ωB97M-V/SMD//B3LYP-D4 with 12 explicit outer waters predicts that the aqueous equilibrium [Sn(HO2)(OH)3(H2O)2] + H2O2 ⇌ [Sn(HO2)2(OH)2(H2O)2] + H2O (ligand, in any protonation state: peroxide) (remark: not checked against measurements, and ωB97M-V/SMD's mean absolute error on binding constants is 1.8 log units) has a log10 of the equilibrium constant at 25 °C of -1.8 and a standard Gibbs energy of reaction at 25 °C of 10.5 kJ/mol. DLPNO-CCSD(T)/CBS//B3LYP-D4 plus ωB97M-V/SMD solvation with no outer waters predicts that the formation of [MoO₃(C₆H₅O)]⁻ and H₂O from [MoO₃(OH)]⁻ and C₆H₆O in aqueous media (ligand, in any protonation state: phenolate) (remark: not checked against measurements, and ωB97M-V/SMD's mean absolute error on binding constants is 8.1 log units) has a log10 of the equilibrium constant at 25 °C of -1.1. LC-ωPBE-D3(BJ)/SMD//B3LYP-D4 with no outer waters predicts that the aqueous equilibrium [TeOF3(OH)2]⁻ + HF ⇌ [TeOF4(OH)]⁻ + H2O (remark: not checked against measurements, and ωB97M-V/SMD's mean absolute error on binding constants is 8.1 log units) has a log10 of the equilibrium constant at 25 °C of 3.4. ωB97M-V/SMD//B3LYP-D4 with 12 explicit outer waters predicts that the aqueous equilibrium [TaO(OH)3(H2O)2] + H2O2 ⇌ [Ta(O2)(OH)3(H2O)2] + H2O (ligand, in any protonation state: peroxide) (remark: not checked against measurements, and ωB97M-V/SMD's mean absolute error on binding constants is 1.8 log units) has a log10 of the equilibrium constant at 25 °C of 3.2 and a standard Gibbs energy of reaction at 25 °C of -18.0 kJ/mol. ωB97M-V/C-PCM//B3LYP-D4 with no outer waters gives the conversion of [MoO₂F₃(OH)]²⁻ and HF to [MoO₂F₄]²⁻ and H₂O in the aqueous phase (remark: not checked against measurements, and ωB97M-V/SMD's mean absolute error on binding constants is 8.1 log units) a log10 of the equilibrium constant at 25 °C of 8.5. ωB97M-V/SMD//B3LYP-D4 with no outer waters gives the conversion of [SiO₂(OH)₂]²⁻ and C₆H₅NO₂ to [SiO₂(C₆H₄NO₂)(OH)]²⁻ and H₂O in the aqueous phase (ligand, in any protonation state: picolinate) (remark: not checked against measurements, and ωB97M-V/SMD's mean absolute error on binding constants is 8.1 log units) a log10 of the equilibrium constant at 25 °C of -4.1 and a standard Gibbs energy of reaction at 25 °C of 23.2 kJ/mol. PBE0-D3(BJ)/SMD//B3LYP-D4 with 12 explicit outer waters gives the ligand exchange [TaO(OH)₃(H₂O)₂] + H₂NSO₃⁻ + H⁺ → [Ta(H₂NSO₃)(OH)₄(H₂O)] + H₂O in water (ligand, in any protonation state: sulfamate) (remark: not checked against measurements, and ωB97M-V/SMD's mean absolute error on binding constants is 1.8 log units) a log10 of the equilibrium constant at 25 °C of 0.5. r2SCAN-D4/SMD//B3LYP-D4 with 12 explicit outer waters predicts that the equilibrium in water between reactants [VO₂(H₂O)₄]⁺ + C₂H₄O₂ and products [VO₂(C₂H₄O₂)(H₂O)₃]⁺ + H₂O (ligand, in any protonation state: acetate) (remark: not checked against measurements, and ωB97M-V/SMD's mean absolute error on binding constants is 1.8 log units) has a log10 of the equilibrium constant at 25 °C of -0.9. ωB97M-V/C-PCM//B3LYP-D4 with no outer waters predicts that the complexation of aqueous [TaO(OH)₃(H₂O)₂] by C₄H₆O₄ to form [TaO(C₄H₅O₄)(OH)₂(H₂O)₂] with loss of H₂O (ligand, in any protonation state: succinate) (remark: not checked against measurements, and ωB97M-V/SMD's mean absolute error on binding constants is 8.1 log units) has a log10 of the equilibrium constant at 25 °C of 4.5. ωB97M-V/C-PCM//B3LYP-D4 with no outer waters predicts that the binding of neutral C₆H₈O₇ to [TaO(OH)₃(H₂O)₂] in water yielding [Ta(C₆H₆O₇)(OH)₃(H₂O)] and 2 H₂O (ligand, in any protonation state: citrate) (remark: not checked against measurements, and ωB97M-V/SMD's mean absolute error on binding constants is 8.1 log units) has a log10 of the equilibrium constant at 25 °C of 13.1. r2SCAN-D4/SMD//B3LYP-D4 with 12 explicit outer waters predicts that the reaction [SbCl₂(OH)₂]⁻ + Cl⁻ + H⁺ ⇌ [SbCl₃(OH)]⁻ + H₂O in aqueous solution (remark: not checked against measurements, and ωB97M-V/SMD's mean absolute error on binding constants is 1.8 log units) has a log10 of the equilibrium constant at 25 °C of -0.1. r2SCAN-D4/SMD//B3LYP-D4 with 12 explicit outer waters gives the aqueous equilibrium [TaF2(OH)3(H2O)] + HF ⇌ [TaF3(OH)2(H2O)] + H2O (remark: not checked against measurements, and ωB97M-V/SMD's mean absolute error on binding constants is 1.8 log units) a log10 of the equilibrium constant at 25 °C of 2.9. PBE0-D3(BJ)/SMD//B3LYP-D4 with no outer waters gives the aqueous equilibrium [TaO(OH)4(H2O)]⁻ + C2H2O4 ⇌ [Ta(C2O4)(OH)4]⁻ + 2 H2O (ligand, in any protonation state: oxalate) (remark: not checked against measurements, and ωB97M-V/SMD's mean absolute error on binding constants is 8.1 log units) a log10 of the equilibrium constant at 25 °C of 18.8. r2SCAN-D4/SMD//B3LYP-D4 with no outer waters gives [TiO(OH)₄]²⁻(aq) + C₃H₄O₄(aq) ⇌ [TiO(C₃H₂O₄)(OH)₂]²⁻(aq) + 2 H₂O (ligand, in any protonation state: malonate) (remark: not checked against measurements, and ωB97M-V/SMD's mean absolute error on binding constants is 8.1 log units) a log10 of the equilibrium constant at 25 °C of 21.1. r2SCAN-D4/SMD//B3LYP-D4 with 12 explicit outer waters predicts that the conversion of [SnF(OH)₅]²⁻ and HF to [SnF₂(OH)₄]²⁻ and H₂O in the aqueous phase (remark: not checked against measurements, and ωB97M-V/SMD's mean absolute error on binding constants is 1.8 log units) has a log10 of the equilibrium constant at 25 °C of 5.0. r2SCAN-D4/SMD//B3LYP-D4 with 12 explicit outer waters gives the complexation of aqueous [Ti(OH)₄(H₂O)₂] by H₄SiO₄ to form [Ti(H₃SiO₄)(OH)₃(H₂O)₂] with loss of H₂O (ligand, in any protonation state: silicate) (remark: not checked against measurements, and ωB97M-V/SMD's mean absolute error on binding constants is 1.8 log units) a log10 of the equilibrium constant at 25 °C of 2.1.